Computed values

r2SCAN gives Hf₀.₅Zr₀.₅O₂:Sr,Nb (6.25 and 12.5 cat%, respectively) in the monoclinic P21/c phase (σ = 0, single SQS configuration, Hf₁₃Zr₁₃Nb₄Sr₂O₆₄) (remark: not checked against measurements) an energy relative to the polar Pca21 phase of -62.9 meV per formula unit.
r2SCAN gives the Al_Ga–Al_Ga pair in monoclinic gallium sesquioxide (charge 0, on the Ga site with 6 O at 1.94 to 2.08 Å, atom: O with 2 Ga at 1.87 to 2.09 Å and 2 Al at 1.95 to 2.01 Å, 2.0 Å from the defect) a Bader charge of O (ground state) of -1.47 e and a change in the Bader charge of O (from the perfect crystal) of -0.16 e.
rev-vdW-DF2 gives the band of the umbrella of CH3 bonded to Al (one mode per cell) at the reacting site after the step AlMe2(OiPr) → AlMe(OiPr)* + Me* on bare Mo(110) (1.1 nm² cell) (remark: such values missed their lab check in r2SCAN+rVV10; the product may have lower forms) a harmonic wavenumber of 1159 cm-1.
ωB97X-D3(BJ) gives Al(CH₃)₃ + CF₃ → Al(CH₂)(CH₃)₂ + CHF₃ (abstraction, gas phase) a reaction entropy at 298 K and 1 bar of 3.6 J/(mol K) and a zero-point contribution to the reaction enthalpy of 2.2 kJ/mol.
HSE06 predicts that the Au_Si defect in 3C-carborundum (3C polytype, charge 0, spin 3/2, about Td symmetry, nucleus: C with 4 Si at 1.88 to 1.89 Å, 4.78 Å from the atom with the most spin, mean of 12 alike) has a principal ¹³C hyperfine value (smallest in size) of 3.99 MHz, a principal ¹³C hyperfine value (middle in size) of 4.00 MHz, a principal ¹³C hyperfine value (largest in size) of 7.92 MHz and a core-polarization part of the isotropic ¹³C hyperfine coupling of -1.27 MHz.
TASK predicts that a missing Si atom close to the HfSiO₄/Si(001) heterointerface (interface 1: upper (001) face of Si next to HfSiO₄, distance into Si: 8.6 Å, site coordination: 4 Si) (remark: one site in one model; a nearby site is lower; a lower state of another sort isn't counted; the same calculation in HSE06 missed its lab check) has an effective correlation energy U (charge +1) of 0.32 eV.
HSE06 on r2SCAN geometries predicts that an In atom (with a share of the trapped electrons; neighbours O at 2.08, 2.15 and 2.18 Å; nearest metal In at 2.85 Å; 2.3 Å from the defect) at an O vacancy holding one H (charge -1; as H on metal; the missing O was bonded to 1 In and 2 Ga; nearest metals Ga at 1.9 Å, Ga at 2.0 Å, In at 2.3 Å, In at 3.0 Å and Zn at 3.5 Å) in amorphous indium gallium zinc oxide with an atomic ratio of In:Ga:Zn = 2:1:1 (remark: such values missed their lab check, which had only other elements; a learned potential made the glass; it may ionize in a larger cell; metals trap two of the electrons, and in HSE06 such forms are almost never as stable as charge +1; the sign means little, as η is near 1) has a quadrupole coupling C_Q of ¹¹⁵In of -170 MHz and a field-gradient asymmetry η of 0.91.
HSE06 ΔSCF on r2SCAN+rVV10 geometries gives a surface Al atom (bonded to 3 N, and to Cl of the adsorbate; level with the adsorbate-free surface's top heavy atom; Al-N 1.78 to 1.90 Å, Al-adsorbate Cl 2.29 Å; one of 2 alike) beside intact adsorbed TaCl5 on clean AlN(10-10) (at a coverage of 1.08/nm²) (remark: its lab check passed, but had no case like this; partly dissociated, with a bond stretched by over 18%; at best metastable, as a reacted form is lower) a core-level Al 2p3/2 binding-energy shift (relative to the substrate's own line) of 0.40 eV.